HSE06 predicts that Hf on Al's site next to Si on Al's site in wurtzite AlN in P63mc (charge +1, spin 1/2, about C1 symmetry, nucleus: N with 1 Si at 1.73 Å, 2 Al at 1.92 to 1.94 Å and 1 Hf at 2.13 Å, 2.13 Å from the atom with the most spin) (remark: sensitive to the k-mesh) has an a_iso(¹⁴N) of 10.2 MHz, a nitrogen-14 anisotropic hyperfine parameter (A∥ − a)/2 of 1.37 MHz, a ¹⁴N NQCC of -1.11 MHz, an EFG asymmetry (Vxx − Vyy)/Vzz of 0.57, a N↑ − N↓ in the atom's Voronoi cell of 0.060 electrons and a s contribution to the site's PAW-sphere spin magnetisation of 0.003 electrons.